With HSE12+SOC, we obtain for BaAgS$_{2}$ (Cmcm) a mean atomic volume of 26.4 Å3/atom.